DFT results

## SnSi3CGe3 (Pmm2)
DFT-LDA results
DOS within ~0.4 eV of E$_{F}$: 0.155 states/eV per atom